First-principles data

Formula & Space group & Theory & Resistivity at 300 K (a) [μΩ cm] & Resistivity at 300 K (b) [μΩ cm] & Resistivity at 300 K (c) [μΩ cm] \\
\hline
OTi3Zn & Cmcm & r2SCAN & 23 & 110 & 73 \\